{"compound": "Na2SnSe3", "space_group": "P21/c", "method": "HSE06", "computed band gap [eV]": 2.33}